| crystal | case | functional | remark | result |
|---|---|---|---|---|
| Mg in place of Ga paired with Hf in place of Ga at the 180° domain wall on (10-10) in wurtzite GaN | the zigzag inversion boundary IDB*, charge 0, defect at (0.333, 0.667, 0) and (-0.333, 0.333, -0.5) of the non-polar parent's cell, one defect per 99 Å² of wall, wall moving held flat | r2SCAN on r2SCAN+rVV10 geometries | not checked against measurements | overall energy barrier for the domain wall to pass the defect, easier direction 3.524 eV; overall DW propagation barrier across the defect site (harder direction) 3.560 eV; domain-wall motion barrier without the defect, for the same wall area 3.418 eV |
| N in place of O at the head-to-tail 90° domain wall on (011) in polar orthorhombic (Pca21) HfO2 | a twin that exchanges b and c, by the operation (a,c,b), charge -1, defect at (0.25, 0.75, 0.25) of the non-polar parent's cell, O site 3-fold in one domain and 4-fold in the other, one defect per 74 Å² of wall, wall moving with oxygen staying in its cation tetrahedron | LDA on r2SCAN+rVV10 geometries | not checked against measurements; the periodic cell distorts the wall's potential step; the wall slides freely from some places; uncorrected for its images' field, which can attract the wall | overall energy barrier for the domain wall to pass the defect, easier direction 0.164 eV; overall DW propagation barrier across the defect site (harder direction) 0.599 eV |